Calculated properties

Ba<sub>2</sub>Au<sub>15</sub>In<sub>2</sub> intermetallic [#166]; r2SCAN; atomic volume 20.9 Å³/atom